tetragonal Si$_{15}$C$_{17}$ (P-42m), (110) surface / DFT-r2SCAN / ionization potential 5.16 eV
triclinic Ba$_2$P$_2$S$_6$ (P-1), (010) surface / r2SCAN+rVV10 / ionization potential 5.69 eV
monoclinic Ti$_3$BaO$_7$ (C2/m), (40-1) surface / DFT-r2SCAN / ionization potential 7.19 eV
tetragonal GaIn$_3$P$_4$ (P-4m2), (114) surface / r2SCAN+rVV10 / ionization potential 5.45 eV
monoclinic Pb$_2$P$_2$S$_6$ (P2$_1$/c), (110) surface / DFT-r2SCAN / ionization potential 6.13 eV
trigonal Ac$_5$RbP$_4$Te$_2$ (P-3m1), (0001) surface / DFT-r2SCAN / ionization potential 1.91 eV
monoclinic Ti$_2$Dy$_{12}$Si$_{10}$O$_{41}$ (C2/m), (310) surface / DFT-r2SCAN (remark: 4f levels left out) / ionization potential 5.73 eV
tetragonal Cs$_4$TeO$_5$ (I4), (110) surface / r2SCAN+rVV10 / ionization potential 2.74 eV